Relaxed structures from a DFT study of the gas-phase ligand exchange TiH2Cl2 + AlH3 → TiH3Cl + AlH2Cl

They can include metastable forms and fragments. Learned potentials proposed many of the starting structures.

The reactants' complex (1 Al, 2 Cl, 5 H and 1 Ti atoms, singlet), relaxed in ωB97X-D3(BJ):
9
pbc="F F F"
Ti 0.384 -0.063 1.089
Cl 2.023 1.264 1.598
Cl 0.117 -1.979 2.073
H -0.897 0.776 1.686
H 0.893 -0.606 -0.56
Al -0.388 0.002 -1.526
H -0.921 0.551 0.041
H -1.314 -1.177 -2.019
H 0.103 1.233 -2.382
